Simulation summary

Crystal & Space group & System & Method & E$_{vac}$ − E$_{VBM}$ [eV] \\
\hline
Ba4Si3Br2 & P21/c & (10-1) surface, ending in Ba over Ba and Br, from the bulk band edges & r2SCAN+rVV10 & 1.92 \\